Calculated properties

Q: What does r2SCAN+rVV10 shifted to the HSE06 gap give for trigonal Mo2 Se4 Te2 W1 (P3m1)?
A: The refractive index at long wavelengths is 3.65, the electronic permittivity is 13.3, the refractive index at 589 nm is 4.17, the birefringence at long wavelengths is 0.833, the birefringence at 589 nm is 1.053 and the onset of direct absorption at 1 per μm is 1.56 eV.